Computed values

Compound & Symmetry & Case & Theory & Remark & Result \\
\hline
Al$_{3}$Pt$_{2}$ & P$\bar{3}$m1 & neutral platinum-on-aluminum antisite defect (11-fold site), 45 atoms per supercell & PBEsol & - & average DOS within approximately ±0.4 eV of the Fermi level 0.241 states/eV per atom \\
Sr3In11 & C2/m & K substituting for Sr (12-fold site), 1 in 6 & r2SCAN & - & average DOS within approximately ±0.4 eV of the Fermi level 0.360 states/eV per atom \\
BiIn$_{2}$NiPd & P3m1 & neutral indium-on-palladium antisite defect, 30 atoms per supercell & r2SCAN & - & average DOS within approximately ±0.4 eV of the Fermi level 0.446 states/eV per atom \\
Au$_{3}$AgTa$_{6}$ & Amm2 & - & SevenNet-l3i5 (machine-learned potential) & - & S-wave velocity of the polycrystalline material 1.518 km s⁻¹; Debye temperature (elastic) 194.8 K \\
AgPtRu$_{2}$(11$\bar{2}$0) surface & R3m & 8.1 Å slab & r2SCAN+SOC & - & work function φ 4.56 eV \\
TlCsTeSe$_{2}$(010) surface & C2/m & 5.4 Å slab & PBEsol+D3(BJ) & - & electron affinity 2.54 eV \\
ZnCo$_{3}$(11$\bar{2}$0) surface & P$\bar{6}$m2 & 5.0 Å slab & HSE06 & doubtful: the cells may be in different spin or electronic states, so their differences needn't come from the stated change & work function φ 4.31 eV \\
Al$_{3}$Ga$_{2}$In$_{2}$P$_{7}$ & P1 & neutral phosphorus-on-indium antisite defect (site 1 of 2), 28 atoms per supercell & PBEsol & - & calculated width of the largest electronic gap close to E$_{F}$ 0.332 eV; calculated gap between the highest occupied and lowest unoccupied levels 0.263 eV \\
α-PbO$_{2}$ & - & silicon dopant on a lead site, 1 in every 8 substituted & PET-OMat-S (machine-learned potential) & - & energy of substitution -3.85 eV \\
PdMg$_{2}$(101) surface & I4/mcm & 4.2 Å slab & MS-PBEl & doubtful & work function φ 3.57 eV \\
Al$_{2}$Sc(11$\bar{2}$0) surface & P6/mmm & 13.4 Å slab & HSE06 & - & work function φ 4.39 eV \\
YS2 & C2/m & - & PET-OMat-S (machine-learned potential) & - & formation energy per atom -1.75 eV atom⁻¹ \\